CrPt6Sn in P4/mmm was studied in r2SCAN, where its interband part of Im ε(ω) at a photon energy of 0.5 eV equals 68, its interband part of Im ε(ω) at a photon energy of 0.75 eV equals 38, its interband part of Im ε(ω) at a photon energy of 1 eV equals 30, its interband part of Im ε(ω) at a photon energy of 1.25 eV equals 29, its interband part of Im ε(ω) at a photon energy of 1.5 eV equals 33 and its interband part of Im ε(ω) at a photon energy of 2 eV equals 28.

ScTi3Sn2N2 in No. 156 was studied in r2SCAN, where its interband part of Im ε(ω) at a photon energy of 3 eV equals 12 and its interband part of Im ε(ω) at a photon energy of 5 eV equals 9.9.

Within r2SCAN, ThRh2Si2 in I4/mmm is found to have an interband part of Im ε(ω) at a photon energy of 3 eV of 12 and an interband part of Im ε(ω) at a photon energy of 5 eV of 9.1.

Within r2SCAN, Mo2Rh2Pt5 in No. 12 is found to have an interband part of Im ε(ω) at a photon energy of 3 eV of 23 and an interband part of Im ε(ω) at a photon energy of 5 eV of 6.5.